Computed values

| crystal | symmetry | functional | formation energy referenced to the Pmm2 phases of Pb2SeTe and Sn2SeTe [meV/atom] |
|---|---|---|---|
| Sn3PbSe2Te2 | Fmm2 | WC | 6.078 |
| SnPbSeTe | C2, monoclinic | WC | 2.471 |
| SnPb3Se2Te2 | Fmm2 | rMS-RPBEl | 1.547 |